Within PBEsol, Nb substituting for Mo (site 1 of 2) in MoN (space group P6_3/mmc, hexagonal) ((0001)-oriented, in-plane biaxial strain of -0.8%, 1 of 16 sites doped) is found to have a lattice constant a of 2.809 Å, a lattice constant c of 11.38 Å, a mean distance from the doped site to its 6 nearest neighbours of 2.141 Å and a change in volume per atom of 0.206 %.
Within optB86b-vdW, a neutral Sn vacancy (site 3 of 3) in CdSn5O6 (space group Pmm2) (24-atom cell, from the pure elements) (remark: doubtful: it includes the strain energy of another functional's geometry) is found to have a formation energy of 2.89 eV.
Within r2SCAN, Na6O2BrCl (space group Fm-3m) is found to have a lattice constant a of 8.990 Å.
Within PBEsol, the (100) surface of YMnSi (space group P4/nmm) (5.8 Å film) is found to have a work function of 3.36 eV.
Within PBEsol, a neutral K vacancy (site 2 of 2) in K4NaCl5 (space group Immm) (30-atom cell, from the pure elements) is found to have a formation energy of 5.25 eV.
NiMo3 (space group Pm-3m, cubic) was studied in SevenNet-0 (machine-learned potential), where its volume equals 14.7 Å³ per atom.
Within LDA, a sheet of HfTiS4 (space group P2/m) (1 layer) is found to have a hole mass (harmonic mean over directions) of 0.173 m_e.
Within r2SCAN, neutral antisite Mo on the Al sublattice (next to 10 Al and 2 Mo) in Al5Mo (space group R-3c, rhombohedral) (Al-rich case, periodic cell with 48 atoms) is found to have a formation energy of 2.39 eV.
CoPdGe (space group P4/nmm) was studied in LDA, where its density of states within about 0.2 eV of the Fermi level equals 1.031 states/eV per atom, its spin polarisation near the Fermi level equals -43.53 % and its largest spin moment on one atom equals 0.381 μB.
LiNbO3-type TaLiO3 was studied in HSE06, where its calculated smallest direct gap equals 5.392 eV. Experiment gives it a smallest direct gap of 4.9 eV (298 K).
Within PBEsol, O substituting for N (next to 4 Al and 2 Sc) in Al2Sc3N5 (space group I4/mmm, tetragonal) (20% O-doped) is found to have a lattice constant a of 3.102 Å, a lattice constant c of 21.47 Å, a mean distance from the doped site to its 6 nearest neighbours of 2.203 Å and a change in volume per atom of 1.186 %.
Within PBEsol, Al3Ce (space group Pm-3m, cubic) is found to have a formation energy of -0.33 eV per atom.